Simulation summary

Crystal & Case & Theory & Remark & Average E_ads at 4.4 adsorbates/nm², negative for exothermic adsorption [eV] \\
\hline
adlayer of cod on Si-terminated IrSi(011) (axes b < a < c) & 1.57 nm² cell, cod: 1,5-cyclooctadiene & r²SCAN+rVV10//rev-vdW-DF2 & not checked against measurements; a forced packing, past saturation & -0.33 \\